First-principles data

r2SCAN meta-GGA run on ScTiW2C3 in Cm, #8 finished: heat of formation = -0.52 eV atom⁻¹
r2SCAN meta-GGA run on Ca2Pd6BAs in Pmmn, #59 finished: heat of formation = -0.67 eV atom⁻¹